First-principles data

r2SCAN gives the Σ27 (552)[1-10] symmetric tilt grain boundary in bcc W a shortest W-W distance of 2.46 Å.